First-principles data

* Si: silicon with 1 C, 1 N and 2 H added, and 1 Si removed, in charge state −1, structure fd80bd: PBEsol energy relative to the initial configuration 0.05 eV